When CuBa2O2F2 (I4/mmm) is calculated with HSE06 (remark: doubtful: it includes the strain energy of another functional's geometry), the heat of formation is -2.66 eV/atom.

We ran GGA-PBEsol on Pb2Co2Ti3Zr (Pm) and found that its electronic density of states near the Fermi level (within about 0.2 eV) is 0.884 states/eV per atom.

We ran r²SCAN on Ir3Ru (Pm-3m) and found that its computed Eg is 0.00 eV.

When C2H6Br5SeTa (Cmc2_1) (+0.8% (100) biaxial strain) is calculated with optB88-vdW, the computed Eg is 2.02 eV.

When SnMnNa2S4 (I-4) is calculated with r²SCAN, the volume per atom is 25.3 Å³/atom.

When BiAuPd5 (P4/mmm) is calculated with WC, the volume per atom is 17.5 Å³/atom.

We ran mBJ on CaZn2O3 (Immm) and found that its CBM effective mass is 0.41 mₑ.

When NaIBr2 (R-3m) is calculated with r²SCAN, the computed direct gap Eg,dir is 1.532 eV.